Within r2SCAN, monoclinic SrEu2NpO6 (C2/m) is found to have a 44 component of the elastic stiffness tensor in Voigt notation of 55.8 GPa, a 55 component of the elastic stiffness tensor in Voigt notation of 34.4 GPa, a 66 component of the elastic stiffness tensor in Voigt notation of 22.7 GPa, a 15 component of the elastic stiffness tensor in Voigt notation of -13.7 GPa, a 25 component of the elastic stiffness tensor in Voigt notation of -2.2 GPa and a 35 component of the elastic stiffness tensor in Voigt notation of -27.1 GPa.

trigonal Fr2KAt3 (P-3m1) was studied in r2SCAN+rVV10 shifted to the HSE06 gap, where its photon energy at which the direct absorption coefficient reaches 1 μm⁻¹ equals 3.79 eV, its calculated absorption edge offset above E_g equals 0.04 eV, its photon energy at which the direct absorption coefficient reaches 10 μm⁻¹ equals 4.71 eV, its absorption coefficient at 589 nm from direct transitions equals 0.00 per μm and its theoretical maximum power conversion efficiency of a 0.5 μm thick solar cell from direct absorption equals 0.3 %.

Within r2SCAN, Zr2CrZn16 (R3m) is found to have a magnetic moment of 0.2 μ_B/atom.

Within r2SCAN, orthorhombic BaLa2VN4 (Cmcm) is found to have a mean atomic spin moment of vanadium including its induced spin density of 0.41 μ_B.